Calculated properties

barium tin arsenide (Ba3SnAs4) (Pnma) / r2SCAN+rVV10 shifted to the HSE06 gap / index of refraction for a-polarized light (589 nm) 4.10 / RI at 589 nm (along b) 2.73 / refractive index nc at 589 nm 3.49
Tl2VTe3O12 (R-3m) / r2SCAN shifted to the HSE06 gap / n(E ⊥ c) at 589 nm 2.09 / refractive index nc at 589 nm 2.28
barium tungsten nitride (BaWN3) (C2) / r2SCAN shifted to the HSE06 gap / RI at 589 nm (along b) 2.50 / principal index of refraction at λ = 589 nm with vibration direction 24° from c 2.69 / refractive index n at 15° from [100] (λ = 589 nm) 3.91
RaCm2F8 (C2/m) / r2SCAN shifted to the HSE06 gap / principal index of refraction at λ = 589 nm with vibration direction 35° from c 1.60 / refractive index n at 25° from [100] (λ = 589 nm) 1.60 / RI at 589 nm (along b) 1.61